crystal; system; functional; remark; result
GaP(110) at zero adsorbate coverage; "etch step *Ga + *PH2 + HBr(g) → *Ga-Br + PH3(g) (HBr turning PH2 into PH3; once the site has reacted with 2 HBr), 1.25 nm² cell"; ωB97M-V//r²SCAN+rVV10; "not checked against measurements; a better way to the gas may need less"; energy change on desorption of the gaseous product 1.01 eV
adsorbate-free hexagonal La₂O₃(0001); "etch step *OH + *OH → *O + H2O(g) (H2O forming from OH and a neighbouring OH; once the site has reacted with 2 HBr), 1.20 nm² cell"; RPBE//r²SCAN+rVV10; "not checked against measurements; includes a rearrangement after desorption; the product is barely a minimum"; E_des of the gaseous product -0.08 eV
Ta(110) with a terrace F coverage of 0.8 nm⁻²; etch step *TaF + *F → TaF2(g) (the Ta is an adatom, and takes F from the terrace), 1.23 nm² cell; RPBE//r²SCAN+rVV10; "not checked against measurements; the open-shell product is less sure"; energy change on desorption of the gaseous product 4.14 eV
bare (101)-oriented anatase TiO₂ surface; "etch step *Ti + *OH + HBr(g) → *Ti-Br + H2O(g) (HBr turning OH into H2O; once the site has reacted with 1 HBr), 1.16 nm² cell"; r²SCAN+rVV10; "not checked against measurements; includes a rearrangement after desorption"; E_des of the gaseous product 0.82 eV
Ru(101̄0) with a terrace O coverage of 1.1 nm⁻²; etch step *Ru + *O → RuO(g) (the Ru is an adatom, and takes O from the terrace), 0.92 nm² cell; RPBE//r²SCAN+rVV10; "not checked against measurements; a structure isn't fully relaxed; its electronic state is in doubt; r2SCAN+rVV10's magnetism here may be an artefact; the open-shell product is less sure"; energy change on desorption of the gaseous product 5.22 eV
uncovered GaAs (110) crystal face; "etch step *AsH2 + *AsH → *As + AsH3(g) (AsH3 forming from AsH2 and a neighbouring AsH; once the site has reacted with 3 HCl), 1.35 nm² cell"; HSE06-D3(BJ)//r²SCAN+rVV10; "not checked against measurements; a better way to the gas may need less; the product's form varies between like surfaces"; E_des of the gaseous product 1.07 eV
dimerized Si(100)-(2×1), θ(H) = 1 ML, one H on every dimer atom; reaction Si-H* + NiCp2 → Si-Ni(C5H5)* + CpH (ligand exchange on a hydrogen-ended surface), 1.18 nm² cell; HSE06-D3(BJ)//r²SCAN+rVV10; "not checked against measurements; includes a rearrangement after desorption"; ΔE_des of the gaseous product -0.03 eV
a-Si₃N₄ surface model with 4.3 NH₂ sites and 4.3 NH sites per nm²; "etch step (*N)SiF3 + HCl(g) → *NH + SiClF3(g) (HCl breaking the last Si-N back bond; once the site has reacted with 2 HF), at the Si that starts bonded to F at 1.57, F at 1.58, F at 1.59 and N at 1.68 Å, whose 1.68 Å bond breaks, 1.16 nm² cell"; HSE06-D3(BJ)//r²SCAN+rVV10; "not checked against measurements; a better way to the gas may need less; its edge-sharing tetrahedra may be unusually reactive; one patch of a glass that a learned potential made; one site of one small amorphous model; the reference surface relaxed to a lower form; the surface is metastable, as it has a lower form"; E_des of the gaseous product 0.25 eV
(100)-oriented Si₀.₅Ge₀.₅ with a 2×1 surface whose dimer atoms each carry one H; etch step (*Ge)2(*SiH)Ge• + Br2(g) → (*Ge)2(*SiH)GeBr + Br(g) (the dangling bond taking Br from Br2), 1.22 nm² cell; rev-vdW-DF2//r²SCAN+rVV10; "not checked against measurements; one random arrangement of the alloy; other bonds change too; the by-product is still bonded"; E_des of the gaseous product 1.30 eV
adsorbate-free α-quartz SiO₂(0001) terminated by siloxane bridges; "etch step (*O)3SiF + HF(g) + H2O(g) → (*O)2SiF2 + *OH + H2O(g) (HF breaking the Si-O back bond, with H2O as the proton's relay; once the site has reacted with 1 HF), 1.44 nm² cell"; HSE06-D3(BJ)//r²SCAN+rVV10 with a CCSD(T) cluster correction; "not checked against measurements; a better way to the gas may need less"; E_des of the gaseous product 0.44 eV
CuCl (110) surface; ligand transfer Cl* + HI → I* + HCl, which hands I to a top Cu atom (originally bonded to 3 Cl), 1.60 nm² cell; RPBE//r²SCAN+rVV10; "not checked against measurements; includes a rearrangement after desorption; the whole slab distorted, so it may not be the real surface"; energy change on desorption of the gaseous product -0.60 eV
(2×1) Ge(100) with one hydrogen atom chemisorbed on each atom of the surface dimers; etch step (*Ge)2(*GeH)Ge• + Br2(g) → (*Ge)2(*GeH)GeBr + Br(g) (the dangling bond taking Br from Br2), 1.28 nm² cell; r²SCAN+rVV10; "not checked against measurements; other bonds change too"; E_des of the gaseous product 1.22 eV
Pd(111) with 1.0 Br per nm² on its terrace; etch step *PdBr + *Br → PdBr2(g) (the Pd is an adatom, and takes Br from the terrace), 1.05 nm² cell; RPBE//r²SCAN+rVV10; "not checked against measurements; its electronic state is in doubt; the open-shell product is less sure"; "energy change on desorption of the gaseous product 2.40 eV; desorption energy of the gaseous product from its lowest adsorbed form found 2.43 eV"
(112̄0)-oriented α-AlF₃; ligand transfer F* + Hhfac → hfac* + HF, which hands hfac to a top Al atom (originally bonded to 5 F), 1.39 nm² cell; RPBE//r²SCAN+rVV10; "not checked against measurements; includes a rearrangement after desorption"; energy change on desorption of the gaseous product -0.64 eV